{"formula": "amorphous Ga2O3", "case": "O atom (neighbours Ga at 1.83 Å (which has 4 O), Ga at 1.94 Å (5 O), Ga at 2.09 Å (5 O); 1.63 Å from the defect) at an O vacancy (charge +2; the missing O was bonded to 3 Ga; nearest metals Ga at 1.9 Å, Ga at 1.9 Å, Ga at 2.0 Å, Ga at 3.1 Å and Ga at 3.2 Å)", "xc": "r2SCAN with half a core hole", "remark": "such values missed their lab check; a learned potential made the glass", "O K-edge XANES onset shift (same atom, with defect minus without) [eV]": -0.21, "E_centroid(with defect) − E_centroid(without defect) for the same atom's O K-edge absorption [eV]": -0.28}
{"formula": "amorphous In-Ga-Zn-O (In:Ga:Zn = 5:1:6)", "case": "O atom (of a hydroxyl; neighbours In at 2.06 Å (which has 6 O), In at 2.42 Å (5 O); H at 0.983 Å; 0.98 Å from the defect) at interstitial H (charge +1; as a hydroxyl; nearest metals Ga at 2.4 Å, In at 2.6 Å, Zn at 2.9 Å, In at 3.1 Å and In at 3.2 Å)", "xc": "LAK with a full core hole on r2SCAN geometries", "remark": "such values missed their lab check; a learned potential made the glass", "O K-edge XANES onset shift (same atom, with defect minus without) [eV]": 1.01, "E_centroid(with defect) − E_centroid(without defect) for the same atom's O K-edge absorption [eV]": 0.75}